{"formula": "AlInO2Cl2", "sg": "No. 25", "xc": "r2SCAN+D3(BJ)", "remark": "doubtful: the cell and its end members may not have kept one structure", "energy of mixing from InOCl and AlOCl in the Pmmn structure [meV/atom]": 92.29}